DFT results

theta-Al2Cu (I4/mcm)
functional: WC
density of states within about 0.4 eV of the Fermi energy: 0.339 states/eV per atom

Zr2Pd9Ge (P4/mmm), Sc substituting for Zr, 1 in 4
functional: TM
remark: doubtful: the average over energy may be far from the value at the Fermi level itself, and can even change the other way
density of states within about 0.4 eV of the Fermi energy: 0.266 states/eV per atom

Sc4Pt3Ga (#166)
functional: MGGAC
density of states within about 0.4 eV of the Fermi energy: 0.564 states/eV per atom

Ca2Pt3InAl4 (#115), Hg-for-In substitution, 1 in 4
functional: GGA-PBEsol
density of states within about 0.4 eV of the Fermi energy: 0.473 states/eV per atom

V4C3 (Cmmm), neutral H interstitial, 28-atom cell
functional: HSE
density of states within about 0.4 eV of the Fermi energy: 0.405 states/eV per atom

Mg3YScCo2 (#12)
functional: r2SCAN+rVV10
density of states within about 0.4 eV of the Fermi energy: 0.732 states/eV per atom
ΔH_mix relative to Mg3Y2Co2 (Cmmm) and Mg3Sc2Co2 (Cmmm): 14.36 meV atom⁻¹

YNiGa (#62), neutral missing Ga atom, 24-atom cell
functional: HSE
density of states within about 0.4 eV of the Fermi energy: 0.521 states/eV per atom

rock-salt titanium nitride
functional: LAK
density of states within about 0.4 eV of the Fermi energy: 0.429 states/eV per atom

Ti4MoCo3 (#123)
functional: r²SCAN
density of states within about 0.4 eV of the Fermi energy: 0.951 states/eV per atom

UCuPO (#129), Ni-for-Cu substitution, 1 in 8
functional: GGA-PBEsol
density of states within about 0.4 eV of the Fermi energy: 1.172 states/eV per atom
spin polarization P close to the Fermi level: 82.59 %
total magnetization of the cell: 14.77 μB
largest single-site spin moment (m_max): 1.478 μB

Si5CGe4 (Cm), Mn substituting for Si (site 4 of 5), 1 in 20
functional: HSE
density of states within about 0.4 eV of the Fermi energy: 0.050 states/eV per atom
spin polarization P close to the Fermi level: 51.99 %
total magnetization of the cell: 3.111 μB
largest single-site spin moment (m_max): 3.349 μB

VW2MoSi8 (#123), Ge-for-Si substitution (next to 5 Si, 4 V and 1 W), 1 in 32
functional: HSE
density of states within about 0.4 eV of the Fermi energy: 0.178 states/eV per atom

AlIn7 (P-6m2)
functional: GGA-PBEsol
density of states within about 0.4 eV of the Fermi energy: 0.457 states/eV per atom
ΔH_mix from the P63/mmc end members Al and In: 56.71 meV atom⁻¹

MgHfTi2C (#123)
functional: GGA-PBEsol
density of states within about 0.4 eV of the Fermi energy: 0.631 states/eV per atom

Li8NbO6 (#148)
functional: OFR2
density of states within about 0.4 eV of the Fermi energy: 0.406 states/eV per atom

PtTe (#166), Se-for-Pt substitution, 1 in 14
functional: rev-vdW-DF2
density of states within about 0.4 eV of the Fermi energy: 0.474 states/eV per atom

PdAu5In2 (#55), Zn-for-In substitution, 12.5% Zn
functional: HSEsol
density of states within about 0.4 eV of the Fermi energy: 0.280 states/eV per atom

ordered Hf1.5Zr0.5BiAs (#156), Pb-for-As substitution (next to 6 Hf), 1 in 8
functional: HISS
density of states within about 0.4 eV of the Fermi energy: 0.269 states/eV per atom

TaMo4S6Se4 (#8)
functional: r2SCAN+D3(BJ)
density of states within about 0.4 eV of the Fermi energy: 0.231 states/eV per atom

hexagonal tungsten carbide, Ru-for-W substitution, 1 in 18
functional: OFR2
density of states within about 0.4 eV of the Fermi energy: 0.132 states/eV per atom

hafnium triselenide (#11), Mg-for-Hf substitution, 25% Mg
functional: rVV10
density of states within about 0.4 eV of the Fermi energy: 0.175 states/eV per atom

CaMg4Sn3 (#123)
functional: r2SCAN+SOC
density of states within about 0.4 eV of the Fermi energy: 0.192 states/eV per atom

BaIr (#194), neutral missing Ir atom (site 1 of 2), 32-atom cell
functional: r2SCAN+SOC
density of states within about 0.4 eV of the Fermi energy: 1.086 states/eV per atom

Ba4La3YTe8 (R-3m), Ca substituting for Ba (site 1 of 2), 1 in 8
functional: r2SCAN+D3(BJ)+SOC
density of states within about 0.4 eV of the Fermi energy: 0.526 states/eV per atom

Y8IrZn2 (#2), neutral missing Zn atom, 33-atom cell
functional: GGA-PBEsol
density of states within about 0.4 eV of the Fermi energy: 0.955 states/eV per atom

Co4Pt5Ni (#123)
functional: LAK
density of states within about 0.4 eV of the Fermi energy: 0.784 states/eV per atom
spin polarization P close to the Fermi level: -65.61 %
largest single-site spin moment (m_max): 2.245 μB

Ag4Au5Cu6 (R3)
functional: r2SCAN-L
density of states within about 0.4 eV of the Fermi energy: 0.301 states/eV per atom

Ba2TaNbO6 (Fm-3m)
functional: GGA-PBEsol
remark: doubtful
density of states within about 0.4 eV of the Fermi energy: 0.294 states/eV per atom

vanadium aluminum carbide MAX phase
functional: r2SCAN+SOC
density of states within about 0.4 eV of the Fermi energy: 0.537 states/eV per atom

Ta4Nb2C5 (#12), Cl-for-C substitution (site 3 of 3), 20% Cl
functional: MS0
density of states within about 0.4 eV of the Fermi energy: 0.412 states/eV per atom

RuCuSn4 (#69)
functional: HSE
density of states within about 0.4 eV of the Fermi energy: 0.310 states/eV per atom

PtBiSb (#198)
functional: GGA-PBEsol
density of states within about 0.4 eV of the Fermi energy: 0.288 states/eV per atom